First-principles data

We ran revTPSS on trigonal NiCu7In4 in P-3m1, no. 164 (remark: doubtful: it includes the strain energy of another functional's geometry) and found that its E_f is 0.01 eV atom⁻¹.

We ran revPBE on orthorhombic Ti2VMn2Zn3 in Amm2, no. 38 (remark: doubtful: it includes the strain energy of another functional's geometry) and found that its E_f is -0.06 eV atom⁻¹.

We ran PBE+D3(BJ) on trigonal BaCdAlSi2 in P3m1, no. 156 (remark: doubtful: it includes the strain energy of another functional's geometry) and found that its E_f is -0.11 eV atom⁻¹.

When HfZr3Se8 in C2/c is calculated with DFT (PBEsol), the E_f is -1.21 eV atom⁻¹.